Computed values

HSE06 predicts that substitutional lithium on the gallium site (Li_{Ga}) in GaAl₇N₈ in Cm (atomically ordered alloy) has a nearest-neighbor Li-N distance (charge state -1) of 1.94 angstrom, a Li displacement from the ideal lattice site, charge state -1 of 0.21 angstrom, a nearest-neighbor Li-N distance (charge state -2) of 2.01 angstrom and a Li displacement from the ideal lattice site, charge state -2 of 0.01 angstrom.